Simulation summary

Calculations on a surface O atom (bonded to Si, and to Si of the adsorbate; 0.1 Å above the adsorbate-free surface's top heavy atom) beside the adsorbed product of the step O-Si(SiCl3)Cl2* + H2O → O-Si(SiCl3)Cl(OH)* + HCl (earlier: Si2Cl6 binds at O-H and loses Cl as HCl; SiCl3 = trichlorosilyl) on α-cristobalite SiO$_2$(101) surface with 4.9 single silanol groups per nm² (θ = 0.61 nm⁻²) with r2SCAN+rVV10 (remark: the product may have lower forms) yield a bond length O-Si of 1.62 Å and a bond length O-Si (to the adsorbate) of 1.61 Å.